CH3F/ε-TaN(10-11) (N-terminated surface) by optB88-vdW//rev-vdW-DF2 (remark: the same calculation in rev-vdW-DF2 missed its lab check) → adsorption energy E_ads (negative = bound) -0.90 eV, formation energy referenced to gas-phase CH4, HF and H2 0.17 eV
bare α-Al2O3 surface with (0001) orientation, reaction CCTBA → CO* + C11H10Co2O5* (dissociative adsorption), 1.37 nm² cell by rev-vdW-DF2//r2SCAN+rVV10 (remark: r2SCAN+rVV10 missed its lab check on barriers; a lower path may exist) → transition-state energy relative to the separated reactants 0.51 eV, reverse barrier 0.34 eV